Sr5Mo2N7 [P-1], S_N, Wyckoff 2i, at 0.47 0.35 0.42 in direct coordinates
functional: r²SCAN with HSE06 band edges
remark: further charges may be stable
ZPL energy for hole capture by the 0 charge state: 1.27 eV
lattice relaxation energy for hole capture by the 0 charge state: 0.52 eV
average phonon energy ⟨ħω⟩ for hole trapping at a defect of charge 0: 69 meV
S (Huang–Rhys, lower bound) for h⁺ capture at q = 0: 7.6
classical energy barrier for hole capture by multiphonon emission at charge 0: 0.27 eV
luminescence peak if a centre of charge 0 captures a hole radiatively: 0.75 eV

zincite (zinc oxide), Ag_Zn
functional: DD-RSH-CAM
zero-phonon line (ZPL) for electron capture at q = 0: 1.88 eV
relaxation energy E_rel (electron capture, initial charge 0): 0.87 eV
mean phonon energy ħω for electron capture at q = 0: 63 meV
Huang–Rhys factor S (lower bound, electron capture, q = 0): 13.8
classical ΔEb for nonradiative electron capture at charge 0: 0.29 eV
luminescence band maximum for radiative capture of an electron by the defect with charge 0: 1.01 eV

Ag2GaAlTe4 [I-4], Ga-site vanadium
functional: r²SCAN+rVV10 with HSE06 band edges
ZPL energy for hole capture by the -1 charge state: 1.24 eV
lattice relaxation energy for hole capture by the -1 charge state: 0.22 eV
average phonon energy ⟨ħω⟩ for hole trapping at a defect of charge -1: 18 meV
S (Huang–Rhys, lower bound) for h⁺ capture at q = -1: 12.2
classical energy barrier for hole capture by multiphonon emission at charge -1: 1.19 eV
luminescence peak if a centre of charge -1 captures a hole radiatively: 1.02 eV

Bi10Mo3O24 [C2], C_O, Wyck. 4c, x/a = 0.18, y/b = 0.14, z/c = 0.84
functional: r²SCAN with HSE06 band edges
remark: further charges may be stable
zero-phonon line (ZPL) for electron capture at q = +3: 2.01 eV
relaxation energy E_rel (electron capture, initial charge +3): 1.85 eV

M'-yttrium tantalate, Vac_O, 4g site at (0.27, 0.44, 0.99)
functional: r²SCAN with HSE06 band edges
ZPL energy for hole capture by the +1 charge state: 3.68 eV
lattice relaxation energy for hole capture by the +1 charge state: 1.54 eV
average phonon energy ⟨ħω⟩ for hole trapping at a defect of charge +1: 43 meV
S (Huang–Rhys, lower bound) for h⁺ capture at q = +1: 35.8
classical energy barrier for hole capture by multiphonon emission at charge +1: 0.74 eV
luminescence peak if a centre of charge +1 captures a hole radiatively: 2.14 eV

Sc3GaO6 [R-3], interstitial O
functional: r²SCAN with HSE06 band edges
remark: further charges may be stable
zero-phonon line (ZPL) for electron capture at q = 0: 3.18 eV
relaxation energy E_rel (electron capture, initial charge 0): 2.92 eV

chalcopyrite BeSnAs2 [I-42d], As vacancy
functional: r²SCAN with HSE06 band edges
ZPL energy for hole capture by the -1 charge state: 0.72 eV
lattice relaxation energy for hole capture by the -1 charge state: 0.15 eV
average phonon energy ⟨ħω⟩ for hole trapping at a defect of charge -1: 23 meV
S (Huang–Rhys, lower bound) for h⁺ capture at q = -1: 6.5
classical energy barrier for hole capture by multiphonon emission at charge -1: 0.53 eV
luminescence peak if a centre of charge -1 captures a hole radiatively: 0.56 eV

γ-GaSe [R3m], Ga vacancy, site 3a at 0 0 0.1
functional: r²SCAN+rVV10 with HSE06 band edges
remark: further charges may be stable
ZPL energy for hole capture by the -2 charge state: 1.47 eV
lattice relaxation energy for hole capture by the -2 charge state: 0.31 eV
average phonon energy ⟨ħω⟩ for hole trapping at a defect of charge -2: 11 meV
S (Huang–Rhys, lower bound) for h⁺ capture at q = -2: 29.7
classical energy barrier for hole capture by multiphonon emission at charge -2: 1.07 eV
luminescence peak if a centre of charge -2 captures a hole radiatively: 1.16 eV